a rearranged form of amorphous SiO2 with F, after replacing 2.1 O per nm² by 2 F each, 1.45 nm² cell
functional: r²SCAN+rVV10
remark: from a provisional projection; one patch of a glass that a learned potential made
bond-averaged F-Si ICOHP for added F atoms with Si coordination number 1: -9.11 eV
mean ICOBI per F–Si bond, added F with 1 Si neighbors: 0.68